First-principles data

Task: estimate the r²SCAN+U+rVV10 result for VNiTlBr6 in C2, No. 5.
Answer: electron effective mass for density of states calculations 8.1 m0, effective DOS Nc (T = 300 K) 5.8e+20 per cm³, spacing of the two lowest conduction bands in the spin channel of the CBM 1.08 eV, hole effective mass 2.9 m0, hole density-of-states effective mass 4.7 m0 and valence-band effective DOS at 300 K 2.6e+20 per cm³

Task: estimate the r2SCAN meta-GGA result for Ru3Sr2O8 in C2/m, No. 12.
Answer: electron effective mass for density of states calculations 7.1 m0, effective DOS Nc (T = 300 K) 4.7e+20 per cm³, spacing of the two lowest conduction bands in the spin channel of the CBM 0.09 eV, hole effective mass 8.0 m0, hole density-of-states effective mass 9.4 m0 and valence-band effective DOS at 300 K 7.3e+20 per cm³

Q: What does r²SCAN+rVV10 give for C12H12Br4CuN2 in P-1?
A: The electron effective mass for density of states calculations is 7.8 m0, the effective DOS Nc (T = 300 K) is 5.5e+20 per cm³, the spacing of the two lowest conduction bands in the spin channel of the CBM is 1.42 eV, the absolute energy difference between the majority- and minority-spin conduction band edges is 1.39 eV, the hole effective mass is 25 m0 and the hole density-of-states effective mass is 7.3 m0.

Task: estimate the r2SCAN meta-GGA result for NaLi2AlH6 in R3.
Answer: electron effective mass for density of states calculations 0.57 m0, effective DOS Nc (T = 300 K) 1.1e+19 per cm³, gap to the next-higher conduction band 1.33 eV, hole effective mass 2.7 m0, hole density-of-states effective mass 11 m0 and valence-band effective DOS at 300 K 9.4e+20 per cm³

Q: What does r2SCAN meta-GGA give for ZnNdB5O10 in P21/c, No. 14?
A: The electron effective mass for density of states calculations is 0.77 m0, the effective DOS Nc (T = 300 K) is 1.7e+19 per cm³, the gap to the next-higher conduction band is 0.56 eV, the hole effective mass is 9.9 m0, the hole density-of-states effective mass is 12 m0 and the valence-band effective DOS at 300 K is 1e+21 per cm³.

Q: What does r²SCAN+rVV10 give for CdCaCs2P2 in P-4m2, No. 115?
A: The electron effective mass for density of states calculations is 0.28 m0, the effective DOS Nc (T = 300 K) is 3.7e+18 per cm³, the gap to the next-higher conduction band is 0.72 eV, the hole effective mass is 1.8 m0, the hole density-of-states effective mass is 3.6 m0 and the valence-band effective DOS at 300 K is 1.7e+20 per cm³.

Task: estimate the r2SCAN meta-GGA result for Ag2S2O7 in P-1, No. 2.
Answer: electron effective mass for density of states calculations 0.50 m0, effective DOS Nc (T = 300 K) 9e+18 per cm³, gap to the next-higher conduction band 2.06 eV, hole effective mass 3.0 m0, hole density-of-states effective mass 3.6 m0 and valence-band effective DOS at 300 K 1.7e+20 per cm³

Task: estimate the r²SCAN+U result for VS3O9 in Cc, No. 9.
Answer: electron effective mass for density of states calculations 19 m0, effective DOS Nc (T = 300 K) 2e+21 per cm³, spacing of the two lowest conduction bands in the spin channel of the CBM 0.00 eV, hole effective mass 47 m0, hole density-of-states effective mass 16 m0 and valence-band effective DOS at 300 K 1.6e+21 per cm³

Task: estimate the r²SCAN+rVV10 result for KTaSBr4 in C2.
Answer: electron effective mass for density of states calculations 2.0 m0, effective DOS Nc (T = 300 K) 7e+19 per cm³, gap to the next-higher conduction band 0.35 eV, hole effective mass 2.6 m0, hole density-of-states effective mass 6.0 m0 and valence-band effective DOS at 300 K 3.7e+20 per cm³

Task: estimate the r²SCAN+U result for CrCoO4H2 in P-3m1, No. 164.
Answer: electron effective mass for density of states calculations 9.6 m0, effective DOS Nc (T = 300 K) 7.4e+20 per cm³, spacing of the two lowest conduction bands in the spin channel of the CBM 0.00 eV, hole effective mass 7.3 m0, hole density-of-states effective mass 10 m0 and valence-band effective DOS at 300 K 8.1e+20 per cm³

Task: estimate the r2SCAN meta-GGA result for AlCsH5As3O12 in Cc, No. 9.
Answer: electron effective mass for density of states calculations 0.48 m0, effective DOS Nc (T = 300 K) 8.4e+18 per cm³, gap to the next-higher conduction band 0.51 eV, hole effective mass 5.4 m0, hole density-of-states effective mass 10 m0 and valence-band effective DOS at 300 K 8e+20 per cm³

Task: estimate the r2SCAN meta-GGA result for CaZrO3 in Pnma.
Answer: electron effective mass for density of states calculations 3.3 m0, effective DOS Nc (T = 300 K) 1.5e+20 per cm³, gap to the next-higher conduction band 0.00 eV, hole effective mass 1.9 m0, hole density-of-states effective mass 1.9 m0 and valence-band effective DOS at 300 K 6.4e+19 per cm³

Task: estimate the r²SCAN+U result for Pt2CoNa2O6 in C2/m, No. 12.
Answer: electron effective mass for density of states calculations 2.8 m0, effective DOS Nc (T = 300 K) 1.2e+20 per cm³, spacing of the two lowest conduction bands in the spin channel of the CBM 0.47 eV, absolute energy difference between the majority- and minority-spin conduction band edges 0.00 eV, hole effective mass 6.7 m0 and hole density-of-states effective mass 7.0 m0

Task: estimate the r²SCAN+rVV10 result for CdAgCl3 in C2/m, No. 12.
Answer: electron effective mass for density of states calculations 0.34 m0, effective DOS Nc (T = 300 K) 5e+18 per cm³, gap to the next-higher conduction band 1.73 eV, hole effective mass 7.9 m0, hole density-of-states effective mass 14 m0 and valence-band effective DOS at 300 K 1.3e+21 per cm³

Q: What does r2SCAN meta-GGA give for YTiNbO6 in P21/c?
A: The electron effective mass for density of states calculations is 7.5 m0, the effective DOS Nc (T = 300 K) is 5.2e+20 per cm³, the gap to the next-higher conduction band is 0.00 eV, the hole effective mass is 2.4 m0, the hole density-of-states effective mass is 2.5 m0 and the valence-band effective DOS at 300 K is 9.8e+19 per cm³.

Q: What does r2SCAN meta-GGA give for Sm2DyYN4 in P2/m?
A: The electron effective mass for density of states calculations is 0.52 m0, the effective DOS Nc (T = 300 K) is 9.4e+18 per cm³, the gap to the next-higher conduction band is 0.00 eV, the hole effective mass is 0.49 m0, the hole density-of-states effective mass is 1.0 m0 and the valence-band effective DOS at 300 K is 2.7e+19 per cm³.

Task: estimate the r²SCAN+rVV10 result for Sc2MgTe4 in Fd-3m, No. 227.
Answer: electron effective mass for density of states calculations 0.42 m0, effective DOS Nc (T = 300 K) 6.8e+18 per cm³, gap to the next-higher conduction band 0.34 eV, hole effective mass 0.57 m0, hole density-of-states effective mass 1.3 m0 and valence-band effective DOS at 300 K 3.6e+19 per cm³

Q: What does r²SCAN+rVV10 give for C13H10ClN3O3 in P-1, No. 2?
A: The electron effective mass for density of states calculations is 6.3 m0, the effective DOS Nc (T = 300 K) is 4e+20 per cm³, the gap to the next-higher conduction band is 0.10 eV, the hole effective mass is 2.3 m0, the hole density-of-states effective mass is 3.0 m0 and the valence-band effective DOS at 300 K is 1.3e+20 per cm³.

Q: What does r2SCAN meta-GGA give for CuO5Se in P212121, No. 19?
A: The electron effective mass for density of states calculations is 9.7 m0, the effective DOS Nc (T = 300 K) is 7.6e+20 per cm³, the spacing of the two lowest conduction bands in the spin channel of the CBM is 0.00 eV, the hole effective mass is 7.3 m0, the hole density-of-states effective mass is 13 m0 and the valence-band effective DOS at 300 K is 1.2e+21 per cm³.

Q: What does r²SCAN+U give for SrGeMoO5 in C2/c, No. 15?
A: The electron effective mass for density of states calculations is 7.8 m0, the effective DOS Nc (T = 300 K) is 5.4e+20 per cm³, the spacing of the two lowest conduction bands in the spin channel of the CBM is 0.00 eV, the hole effective mass is 0.80 m0, the hole density-of-states effective mass is 6.2 m0 and the valence-band effective DOS at 300 K is 3.9e+20 per cm³.

Q: What does r2SCAN meta-GGA give for PaBiNa2O6 in R3, No. 146?
A: The electron effective mass for density of states calculations is 2.6 m0, the effective DOS Nc (T = 300 K) is 1e+20 per cm³, the gap to the next-higher conduction band is 1.43 eV, the hole effective mass is 1.1 m0, the hole density-of-states effective mass is 3.3 m0 and the valence-band effective DOS at 300 K is 1.5e+20 per cm³.

Task: estimate the r²SCAN+rVV10 result for C4H6O7Sr in P21, No. 4.
Answer: electron effective mass for density of states calculations 7.2 m0, effective DOS Nc (T = 300 K) 4.8e+20 per cm³, gap to the next-higher conduction band 0.03 eV, hole effective mass 3.8 m0, hole density-of-states effective mass 6.3 m0 and valence-band effective DOS at 300 K 4e+20 per cm³

Task: estimate the r²SCAN+rVV10 result for ordered Cs0.5Rb0.5CdSb in P-3m1, No. 164.
Answer: electron effective mass for density of states calculations 0.085 m0, effective DOS Nc (T = 300 K) 6.2e+17 per cm³, gap to the next-higher conduction band 0.11 eV, hole effective mass 0.33 m0, hole density-of-states effective mass 0.85 m0 and valence-band effective DOS at 300 K 2e+19 per cm³

Q: What does r2SCAN meta-GGA give for ZnAg2F8 in P21/c, No. 14?
A: The electron effective mass for density of states calculations is 4.1 m0, the effective DOS Nc (T = 300 K) is 2.1e+20 per cm³, the gap to the next-higher conduction band is 0.00 eV, the hole effective mass is 4.7 m0, the hole density-of-states effective mass is 10 m0 and the valence-band effective DOS at 300 K is 7.9e+20 per cm³.

Task: estimate the r2SCAN meta-GGA result for ordered Na1.5Li0.5HfSe3 in C2/m, No. 12.
Answer: electron effective mass for density of states calculations 0.81 m0, effective DOS Nc (T = 300 K) 1.8e+19 per cm³, gap to the next-higher conduction band 0.26 eV, hole effective mass 0.70 m0, hole density-of-states effective mass 1.4 m0 and valence-band effective DOS at 300 K 3.9e+19 per cm³

Task: estimate the r²SCAN+rVV10 result for Cs3CdNO3I4 in Pnma, No. 62.
Answer: electron effective mass for density of states calculations 6.0 m0, effective DOS Nc (T = 300 K) 3.6e+20 per cm³, gap to the next-higher conduction band 0.00 eV, hole effective mass 3.2 m0, hole density-of-states effective mass 2.9 m0 and valence-band effective DOS at 300 K 1.2e+20 per cm³

Q: What does r²SCAN+rVV10 give for ThCs2Br4F2 in C2/m, No. 12?
A: The electron effective mass for density of states calculations is 3.0 m0, the effective DOS Nc (T = 300 K) is 1.3e+20 per cm³, the gap to the next-higher conduction band is 0.07 eV, the hole effective mass is 2.1 m0, the hole density-of-states effective mass is 3.1 m0 and the valence-band effective DOS at 300 K is 1.3e+20 per cm³.

Q: What does r2SCAN meta-GGA give for MgPt3O6 in Cmmm?
A: The electron effective mass for density of states calculations is 3.9 m0, the effective DOS Nc (T = 300 K) is 2e+20 per cm³, the gap to the next-higher conduction band is 0.04 eV, the hole effective mass is 0.80 m0, the hole density-of-states effective mass is 4.4 m0 and the valence-band effective DOS at 300 K is 2.3e+20 per cm³.

Q: What does r²SCAN+rVV10 give for GaNa2KI4 in P2/m, No. 10?
A: The electron effective mass for density of states calculations is 0.71 m0, the effective DOS Nc (T = 300 K) is 1.5e+19 per cm³, the gap to the next-higher conduction band is 0.64 eV, the hole effective mass is 1.5 m0, the hole density-of-states effective mass is 4.0 m0 and the valence-band effective DOS at 300 K is 2e+20 per cm³.

Task: estimate the r²SCAN+U result for CaMnO3 in P6322.
Answer: electron effective mass for density of states calculations 14 m0, effective DOS Nc (T = 300 K) 1.3e+21 per cm³, spacing of the two lowest conduction bands in the spin channel of the CBM 0.01 eV, hole effective mass 5.1 m0, hole density-of-states effective mass 6.4 m0 and valence-band effective DOS at 300 K 4e+20 per cm³

Task: estimate the r2SCAN meta-GGA result for KCO2N5 in P21/c, No. 14.
Answer: electron effective mass for density of states calculations 13 m0, effective DOS Nc (T = 300 K) 1.2e+21 per cm³, gap to the next-higher conduction band 0.00 eV, hole effective mass 11 m0, hole density-of-states effective mass 13 m0 and valence-band effective DOS at 300 K 1.1e+21 per cm³

Q: What does r²SCAN+rVV10 give for C18H20MnN4O6S2 in P-1, No. 2?
A: The electron effective mass for density of states calculations is 3.9 m0, the effective DOS Nc (T = 300 K) is 1.9e+20 per cm³, the spacing of the two lowest conduction bands in the spin channel of the CBM is 0.19 eV, the absolute energy difference between the majority- and minority-spin conduction band edges is 0.04 eV, the hole effective mass is 14 m0 and the hole density-of-states effective mass is 7.5 m0.